First-principles data

zavaritskite (BiOF) (space group P4/nmm) by DFT (PBEsol) => lowest optical phonon at the zone centre (negative if imaginary) 68.63 cm⁻¹
ZrOsCoGa (space group F-43m) by DFT (r2SCAN) => elastic constant C44 103.0 GPa, Poisson's ratio (Hill average) 0.301, longitudinal speed of sound in a polycrystal 5.400 km/s, transverse speed of sound in a polycrystal 2.883 km/s, elastic Debye temperature 390.8 K
Cd$_{7}$STe$_{6}$ (space group R3m), (0001) biaxial strain, ε = +1% by hybrid DFT (HSE06) => strain normal to the (0001) plane -0.779 %
TiMo$_{3}$S$_{2}$Te$_{6}$ (space group P3m1) by MVS => density of states within about 0.4 eV of the Fermi level 0.242 states/eV per atom
CsMnBiCl$_{6}$ (space group P312) by DFT (PBEsol) => lattice constant a 6.826 Å, lattice constant c 7.564 Å, density 3.316 g/cm³, mean distance to the nearest neighbour 2.636 Å
CoIn2TiO6 (space group R3), +1.5% biaxial strain in the (0001) plane by DFT (r2SCAN) (remark: doubtful: the result may have an error that comes from the set-up or the analysis) => mean electron effective mass 0.56 electron masses
MgCd$_{2}$Hg$_{2}$Se$_{5}$ (space group I-4m2), (001) biaxial strain, ε = +0.8% by hybrid DFT (HSE06) => calculated band gap 0.98 eV
PtNi$_{3}$SiGe (space group P-6m2) by PBEsol+DMFT => largest lasting moment of a d shell in the paramagnet 0.106 μB, largest instantaneous moment of a d shell 0.993 μB, mass enhancement of the quasiparticles 1.369
MoSn$_{2}$ (space group Fddd) by HSEsol => density of states within about 0.4 eV of the Fermi level 0.345 states/eV per atom
RbScS$_{2}$ (space group P6$_{3}$/mmc) by DFT (r2SCAN) => mean electron effective mass 0.71 electron masses
BaAl$_{2}$HfO$_{6}$ (space group R32) by hybrid DFT (HSE06) => mean electron effective mass 0.54 electron masses
post-perovskite MgGeO$_{3}$, under 4 GPa by DFT (r2SCAN) => mean electron effective mass 0.32 electron masses